DFT results

tin monoxide, free-standing 2D crystal, εxx = +4%, other strain components zero, x ∥ shortest lattice vector
functional: DFT (PBEsol)
ionization potential: 5.36 eV